Simulation summary

r2SCAN+rVV10 run on Rb3Nd2AcSe6 (C2/m) finished: mean electron effective mass = 0.56 m_e
r²SCAN run on CaYPd2 (P4/mmm) finished: shear modulus = 30.8 GPa, Young's modulus = 81.8 GPa, Poisson ratio = 0.33, density = 6.66 g/cm³, hydrostatic bulk modulus = 78.6 GPa, universal anisotropy index = 0.03
r²SCAN run on Ba3Ga2 (C2/c) finished: nearest neighbours (Ga–Ga) = 2.53 Å, nearest neighbours (Ba–Ga) = 3.41 Å, nearest neighbours (Ba–Ba) = 3.63 Å
r²SCAN run on CuS3O9 (Cc) finished: mean Bader charge (Cu) = 1.38 e, mean Bader charge (S) = 3.50 e, mean Bader charge (O) = -1.32 e
r2SCAN+rVV10 run on CoTaTe2 (P21/c) finished: net magnetic moment = 0.0 μB/atom
r²SCAN run on Ta2Nb2C3 (C2/m) finished: field gradient Vzz (Ta) = 9.63 ×10²¹ V/m², field gradient's asymmetry (Ta) = 0.20, quadrupole coupling size (Ta) = 738 MHz, highest NQR line (Ta) = 158 MHz, field gradient Vzz (Nb) = -4.89 ×10²¹ V/m², field gradient's asymmetry (Nb) = 0.12
r2SCAN+U run on NaCuCoF5 (P-1) finished: electron density of states mass = 8.6 m_e, effective density of conduction states at 300 K = 6.3e+20 per cm³, distance to the next conduction band of its spin = 0.01 eV, distance to the conduction bottom of the other spin = 2.36 eV, hole mass = 4.3 m_e, hole density of states mass = 3.2 m_e
r²SCAN run on Y4Ag2In5 (P2/m) finished: absorption of a small sphere in water (400 to 700 nm) = 18 μm²/μm³, absorption of a small sphere in water (700 to 1350 nm) = 6.7 μm²/μm³